DFT results

At the r2SCAN+U level, Ba₆Mn₅O₁₅ (R32, No. 155) shows a maximum spin moment within an atomic sphere of 4.19 μ_B. At the r2SCAN+U+rVV10 level, EuFe₂Br₈ (C2/m, No. 12) shows a splitting between the top valence band and the next same-spin band of 0.04 eV. At the DFT (r2SCAN) level, Ca2Ni4GaAs3 (P-4m2) shows a magnitude of the Ga quadrupole coupling constant of 32.3 MHz and a Ga NQR frequency ν_NQR (highest line) of 16.1 MHz. At the DFT (r2SCAN) level, Sr3Cu4Si2 (C2/m) shows a N(EF) of 0.39 per eV per atom.